We ran PET-OMat-S (machine-learned potential) on NiFeGe2 (space group P6/mmm) (1/1 superlattice) and found that its enthalpy of formation is -0.18 eV per atom. When Pt3Pd3Nb2 (space group Pmmn) (2/2 superlattice) is calculated with BLYP (remark: doubtful: it includes the strain energy of another functional's geometry), the enthalpy of formation is -0.48 eV per atom. We ran r2SCAN on Ir2VTa (space group P4/mmm) (2/2 superlattice) and found that its enthalpy of formation is -0.60 eV per atom. When ScRbSe2 (space group R3m) is calculated with WC (remark: doubtful: it includes the strain energy of another functional's geometry), the enthalpy of formation is -1.60 eV per atom. We ran r2SCAN on Co2HfGe2 (space group I4/mmm) and found that its enthalpy of formation is -0.36 eV per atom. When CdAgNaSe2 (space group P3m1) is calculated with WC, the enthalpy of formation is -0.57 eV per atom. We ran MS2 on SnCdPb2Se4 (space group P2/m) (remark: doubtful: it includes the strain energy of another functional's geometry) and found that its enthalpy of formation is -0.48 eV per atom. We ran SevenNet-l3i5 (machine-learned potential) on SnV2Sb (space group Pmmm) (1/1 superlattice) and found that its enthalpy of formation is -0.13 eV per atom. We ran r2SCAN+rVV10 on a 2D slab of boron monoselenide (BSe) and found that its enthalpy of formation is -0.17 eV per atom. We ran PET-OMAD-S (machine-learned potential) on IrSnPb (space group P4/mmm) (2 + 2 superlattice) and found that its enthalpy of formation is -0.06 eV per atom. We ran PBEsol+D3 on 2H-silver gallate and found that its enthalpy of formation is -1.45 eV per atom. We ran PBEsol on Au2Li2SeS (space group C2/m) (2/2 superlattice) and found that its enthalpy of formation is -0.59 eV per atom.